Simulation summary

Task: estimate the r²SCAN result for an undercoordinated C site (three Si neighbors, one dangling bond) to which F has been added near the boundary between SiO2 and the polar planes of 4H-SiC (model 3) (0.9 Å from the SiO2/4H-SiC(000-1) C-face interface (interface 2), on the 4H-SiC side) (remark: one site in one model; a metastable level in HSE06; a lower structure may be missing; a nearby site is lower; a lower state of another sort isn't counted; includes a wider rearrangement of the stack; the same calculation in HSE06 missed its lab check).
Answer: transition level above valence band of 4H-SiC (-1/-2) 2.22 eV